DFT results

formula & system & functional & remark & result \\
\hline
interstitial H near the interface of amorphous Al2O3 on β-Ga2O3(-201) & 0.0 Å into the β-Ga2O3 from interface 2, bonded to 1 O at charge +1, bonded to 1 Ga at charge -1 & DFT-r2SCAN & one site in one model; one charge is only metastable; its depth differs with its charge; the same calculation in HSE06 missed its lab check & transition level above valence band of β-Ga2O3 (+1/-1) 3.10 eV \\
oxygen vacancy near the a-SiO2/β-Ga2O3(-201) interface & 1.4 Å into the amorphous SiO2 from interface 1, at a site bonded to 2 Si & DFT-r2SCAN & one site in one model; a metastable level in HSE06; not converged with the cell's size; the same calculation in HSE06 missed its lab check & transition level above valence band of β-Ga2O3 (+2/+1) 3.00 eV \\